Computed values

- Mg2HfZrRh4 (P4/mmm): DFT (r2SCAN) electronic density of states N(E_F) with SO coupling 0.21 per eV per atom, cohesive energy with SOC 5.38 eV/atom